First-principles data

r²SCAN on HSE06 geometries predicts that a Mn interstitial adjacent to a substitutional B impurity in silicon (Si) (charge 0, spin 2, about Cs symmetry, nucleus: Si with 4 Si at 2.36 to 2.41 Å and 1 Mn at 2.76 Å, 2.76 Å from the atom with the most spin) (remark: the isotropic part lacks core polarization) has a Si-29 contact hyperfine constant of -5.58 MHz and an anisotropic ²⁹Si hyperfine constant b (A∥ = a + 2b) of -1.68 MHz.
DD-PBE0 on HSE06 geometries gives a substitutional B impurity at the Si site adjacent to a substitutional B impurity at the Si site in 4H-silicon carbide (4H polytype, charge -1, spin 1/2, on the hexagonal site of Si and the hexagonal site of Si, about C1 symmetry, nucleus: Si with 4 C at 1.87 to 1.90 Å, 1.87 Å from the atom with the most spin, mean of 2 alike) (remark: the isotropic part lacks core polarization) a Si-29 contact hyperfine constant of 25.1 MHz and an anisotropic ²⁹Si hyperfine constant b (A∥ = a + 2b) of 0.80 MHz.
PBEsol on HSE06 geometries predicts that Hf on Si's site in β-Si3N4 (P63/m) (charge -1, spin 1/2, about Cs symmetry, nucleus: Si with 4 N at 1.65 to 1.75 Å, 3.06 Å from the atom with the most spin, mean of 2 alike) (remark: the isotropic part lacks core polarization) has a Si-29 contact hyperfine constant of -66.7 MHz and an anisotropic ²⁹Si hyperfine constant b (A∥ = a + 2b) of -2.99 MHz.
DD-PBE0 on HSE06 geometries predicts that C on N's site next to interstitial H in Si2N2O (Cmc21) (charge -1, spin 1/2, about C1 symmetry, nucleus: Si with 1 O at 1.64 Å, 3 N at 1.74 to 1.84 Å and 1 H at 1.80 Å, 1.8 Å from the atom with the most spin) (remark: this charge is never the stable one; the isotropic part lacks core polarization) has a Si-29 contact hyperfine constant of -63.7 MHz and an anisotropic ²⁹Si hyperfine constant b (A∥ = a + 2b) of -13.3 MHz.
DD-PBE0 on HSE06 geometries gives a vacancy of Ge next to a vacancy of Si in zinc-blende SiGe (F-43m) (an ordered alloy, charge -1, spin 1/2, about C1 symmetry, nucleus: Si with 4 Ge at 2.39 to 2.43 Å, 5.88 Å from the atom with the most spin) (remark: the ground state is unsure; sensitive to the k-mesh; the isotropic part lacks core polarization) a Si-29 contact hyperfine constant of -22.5 MHz and an anisotropic ²⁹Si hyperfine constant b (A∥ = a + 2b) of -5.88 MHz.
DD-PBE0 on HSE06 geometries gives an Ir interstitial in low quartz (silica) (charge +1, spin 1, about C2 symmetry, nucleus: Si with 4 O at 1.59 to 1.67 Å, 2.87 Å from the atom with the most spin, mean of 2 alike) (remark: the isotropic part lacks core polarization) a Si-29 contact hyperfine constant of 1.52 MHz and an anisotropic ²⁹Si hyperfine constant b (A∥ = a + 2b) of -0.49 MHz.